Formula & Case & Functional & Remark & Thermodynamically stable charge state for all Fermi levels in the gap of amorphous Si$_{3}$N$_{4}$ [e] \\
\hline
O vacancy close to the interface between SiO$_{2}$ and the underlying Si$_{3}$N$_{4}$ & 4.0 Å from interface 1 in a-SiO$_{2}$, coordinated by 2 Si & hybrid DFT (HSE06) & one site in one model; shallow levels aren't counted & 0.00 \\